Simulation summary

We ran r²SCAN on NaWO3 in Pm-3m and found that its modulus of elasticity in shear is 114 GPa and its Young modulus is 294 GPa.

When Hf2CoAl3 in P6_3/mmc, hexagonal is calculated with r²SCAN, the crystallographic density Dx is 8.53 g/cm3, the energy relative to competing phases is 0 meV/atom, the cohesive energy (E_coh) is 5.23 eV atom⁻¹ and the DOS at the Fermi level is 0.50 per eV per atom.

When Rb2BaO2 in P2_1/c, monoclinic is calculated with PBE0, the computed minimum direct band gap is 3.40 eV, the computed band-gap energy (incl. SOC) is 3.38 eV, the crystallographic density Dx is 4.30 g/cm3 and the energy relative to competing phases is 13 meV/atom.

We ran r²SCAN on the (011) face of SrIn2Se4 in Fddd, orthorhombic and found that its E_surf is 0.33 J/m².

When CuGaTeS in I2_12_12_1, orthorhombic (temperature: 600, bands: hse06, carriers: holes, doping: 19) is calculated with perturbation theory (r²SCAN), the electronic contribution to the dielectric constant as entered in AMSET is 9.7.

We ran r²SCAN on La3HgO in Imma and found that its modulus of elasticity in shear is 27 GPa and its Young modulus is 72 GPa.

When CaCd2Se3 in Imm2, orthorhombic is calculated with derived from AMSET without the carriers' screening of phonons (r²SCAN's bands fitted to HSE06's, with spin-orbit coupling), and from the phonons' Boltzmann equation (r²SCAN+rVV10), the figure of merit zT at 600 K and optimal hole doping, with κl scaled from its 300 K value is 0.285.

We ran r²SCAN on low-temperature tetragonal (LTT) Nd2NiO4 and found that its crystallographic density Dx is 7.47 g/cm3 and its energy relative to competing phases is 13 meV/atom.

We ran anisotropic Eliashberg theory in PBEsol on Ti3GeN2 in P63/mmc and found that its critical temperature within the anisotropic Migdal–Eliashberg formalism is 1.7 K.

When Mn2VO5 in C2/c, monoclinic (gap: HSE06, wavelength: 193, period: 100, width: 30, height: 300) is calculated with r²SCAN with the gap of HSE06, with independent particles, the refractive index n of the film at 193 nm is 2.01 and the extinction coefficient κ of the film at a wavelength of 193 nm is 1.13.

When K2AuSb in Cmcm, orthorhombic is calculated with r²SCAN's bands fitted to HSE06's (with spin-orbit coupling), the energy gap Eg of the band structure used, at the HSE06+SOC level is 1.39 eV.

When the (010) face of YPb2 in Cmcm, orthorhombic is calculated with r²SCAN, the E_surf is 0.71 J/m².

We ran rev-vdW-DF2 on 1T-TiS2 in P-3m1, trigonal and found that its crystallographic density Dx is 3.30 g/cm3, its energy relative to competing phases is -18 meV/atom and its DOS at the Fermi level is 0.14 per eV per atom. Experiment gives it a density of 3.27 g/cm³ (C6).

We ran r²SCAN with independent particles and HSE06's gap, where absorption reaches 1 per μm on SrSn3O2F10 in C2/m, monoclinic (remark: 0.60 eV above the gap) and found that its threshold energy hν for an absorption coefficient of 1 per micron is 6.02 eV.

We ran HSE06 on Cd2OSe in I-42d, tetragonal (carriers: holes) and found that its minimum effective mass of holes over all directions (HSE06 w/o SOC) is 0.51 m₀, its heaviest-direction effective mass of holes from the HSE06 hybrid functional neglecting spin-orbit interaction is 4.03 m₀, its assured valence-band density of states effective mass at the HSE06 level without spin–orbit interaction is 2.10 m₀, its p-type Fermi surface complexity factor calculated with HSE06 neglecting spin–orbit interaction is 2.7, its assured Nv*K* for holes (HSE06, no SOC) is 2.7 and its smallest direct gap between the top valence band and the next lower band near the valence band maximum (HSE06, no spin-orbit coupling) is 0.27 eV.

We ran r²SCAN+rVV10 on the (0001) face of InGeS in R-3m, rhombohedral and found that its E_surf is 0.13 J/m².